When C at a subsurface interstitial site of Pd(111) (1.7 C atoms/nm², most stable site 2.15 to 4.3 Å deep) is calculated with r2SCAN+rVV10 on rescaled rev-vdW-DF2 geometries (remark: the same calculation in rev-vdW-DF2 missed its lab check on pure metals), the absorption energy E<sub>abs</sub> (C from gaseous CH<sub>4</sub> minus 2 H<sub>2</sub>, negative values exothermic) is 1.58 eV and the E − E(C on surface) is -0.36 eV.
We ran HSE06 on r2SCAN geometries on an O atom (bonded to 1 Ga and 2 Zn; 3.20 Å from the defect) at an O vacancy (charge 0; the missing O was bonded to 3 In and 1 Ga; nearest metals Ga at 1.7 Å, In at 2.2 Å, In at 2.5 Å, In at 2.6 Å and Zn at 3.1 Å) in In-Ga-Zn oxide (amorphous, 1:3:2 metal atomic ratio) (remark: such values missed their lab check; a learned potential made the glass) and found that its ¹⁷O C_Q is 3.42 MHz.